| Formula | Case | Method | Remark | Result |
|---|---|---|---|---|
| bare TiN(100) | MoO2Cl2 adsorbed on a full inhibitor layer of 1-hexyne (bound by BuCCH → C6H9* + ½ H2; 5.6 per nm²), 1.78 nm² cell | rev-vdW-DF2//r2SCAN+rVV10 | not checked against measurements | energy of molecular adsorption, with negative values meaning bound -0.44 eV |
| amorphous In-Ga-Zn oxide (In:Ga:Zn = 1:3:6) | O atom (bonded to 1 In, 2 Ga and 1 Zn; 2.89 Å from the defect) at an O vacancy (charge 0; the missing O was bonded to 1 Ga and 2 Zn; nearest metals Zn at 1.6 Å, Ga at 1.6 Å, Zn at 2.2 Å, Zn at 2.6 Å and Ga at 3.3 Å) | r²SCAN | not checked against measurements; a learned potential made the glass; with the core hole its sign may differ | initial-state oxygen 1s core-electron binding energy minus its mean value in the film without defects 0.19 eV; initial-state O 1s core-level binding energy shift relative to the same atom in the defect-free structure -0.11 eV |